Computed values

With r2SCAN, we obtain for CeYRh2P2 (Pc) a heat of formation of -1.39 eV per atom.
Calculations on a neutral O vacancy (4-fold site) in LiNb2O4 (Pnnm) (28-atom cell) with r2SCAN yield a density of states within about 0.4 eV of the Fermi energy of 0.473 states/eV per atom.
Calculations on a neutral Se vacancy (site 4 of 7) in BaAl4Se7 (Pc) (24-atom cell) with DD-r2SCANH yield a calculated maximum bandgap in the neighbourhood of the Fermi energy of 3.291 eV and a calculated gap between the highest occupied and lowest unoccupied levels of 3.291 eV.
Calculations on VMo$_6$ (R$\bar{3}$m) with LDA yield a density of states within about 0.2 eV of the Fermi energy of 0.534 states/eV per atom.
With r2SCAN, we obtain for the neutral point defect Au$_\text{i}$ in AuRhO$_2$ (P6$_3$/mmc) (supercell size: 32 atoms) a maximum host-atom displacement of 1.213 Å.
With HSE06, we obtain for the neutral point defect Ag$_\text{Cu}$ (site 1 of 3) in CaAg$_2$Cu$_9$ (C2/m) (supercell size: 36 atoms) a density of states within about 0.4 eV of the Fermi energy of 0.258 states/eV per atom.
Calculations on Ta3NbCr3 (P-6m2) with PET-OMat-S (machine-learned potential) yield a polycrystalline shear modulus in the Voigt-Reuss-Hill approximation of 85.97 GPa, an E$_{VRH}$ of 228.0 GPa, a frequency of the highest optical mode at Γ in the computed cell of 316.6 cm^-1, an energy relative to the composition-weighted average of Ta$_4$Cr$_3$ and Nb$_4$Cr$_3$ in their P6/mmm forms of 1.883 meV atom⁻¹, a Poisson's ratio (Voigt–Reuss–Hill average) of 0.326 and a longitudinal sound speed in the polycrystalline material of 5.256 km/s.
Calculations on Ni$_6$Co$_5$Al (Immm) with MACE-MPA-0 (machine-learned potential) yield a Debye temperature (elastic) of 511.8 K.
Calculations on the (11-20) surface of TiTaCN (R3m) (4.6 Å film) with PBEsol yield a density of states within about 0.2 eV of the Fermi energy of 0.473 states/eV per atom.
Calculations on the point defect Co$_\text{Ta}$ (10-fold site) in ditantalum silicide (Pnma) (1/16 substitution) with r2SCAN yield a unit-cell edge length a of 6.720 Å, a cell length b of 3.474 Å, a c lattice constant of 8.195 Å, a mean dopant–neighbour distance over the 10 closest atoms of 2.733 Å and a change in average atomic volume of -1.753 %.
With r2SCAN, we obtain for the (100) surface of HgC4N2H4Br2 (C2/m) (6.0 Å film) a surface formation energy of 0.06 J/m^2.
Calculations on the point defect Au$_\text{Ni}$ (next to 4 Ni, 4 Pd and 4 Pt) in FePtPd$_2$Ni$_4$ (Pmmm) (1/16 substitution) with TM (remark: doubtful: it includes the strain energy of another functional's geometry) yield an energy of substitution of 0.33 eV.
With Stillinger-Weber (force field), we obtain for HgZn$_4$SeTe$_4$ (Cm) a bulk modulus of 57 GPa.
With HISS, we obtain for the Fe$_8$Pt (100) surface (I4/mmm) (4.3 Å thick layer) a calculated band gap E$_g$ of 0.00 eV.
Calculations on the Hf$_4$NiGe$_4$ (110) surface (C2/m) (13.8 Å thick layer) with BEEF-vdW yield a WF of 4.64 eV.
Calculations on a neutral He interstitial in alpha-UO3 (P-3m1) (36-atom cell, O-rich) with OFR2 (remark: doubtful: it includes the strain energy of another functional's geometry) yield an energy of formation of 0.83 eV.
Calculations on a two-dimensional crystal of Mg$_2$Ga$_2$S$_2$Se$_3$ with r2SCAN yield a unit-cell edge length a of 3.834 Å and a thickness t measured between outermost atomic centres of 12.38 Å.
With HSE06, we obtain for the point defect Ag$_\text{Au}$ (14-fold site) in Au$_8$Cu$_4$Bi (C2/m) (1/16 substitution) an energy of substitution of -0.08 eV.
With PBEsol, we obtain for the IrNi$_4$ (100) surface (I4/m) (8.4 Å thick layer) a magnetic moment of 0.59 μ_B/atom.
Calculations on Ge$_2$ZnO$_2$Cl$_2$ (P$\bar{1}$) with rev-vdW-DF2 (remark: doubtful) yield a hole conductivity effective mass (directional harmonic mean) of 1.464 m₀.
Calculations on AgAl (I4mm) with PBEsol yield a density of states within about 0.4 eV of the Fermi energy of 0.355 states/eV per atom.
With HSE06, we obtain for the neutral point defect V$_\text{Sr}$ in SrCuGaN (P4/nmm) (supercell size: 32 atoms) a density of states within about 0.4 eV of the Fermi energy of 0.170 states/eV per atom.
Calculations on Ca$_2$MgPAs (Cmc2$_1$) with r2SCAN+rVV10 yield a volume of 24.2 Å^3/atom.
With HSE06, we obtain for the (101) surface of TlSe-type KInS2 (I4/mcm) (12.6 Å film) an EA of 2.07 eV.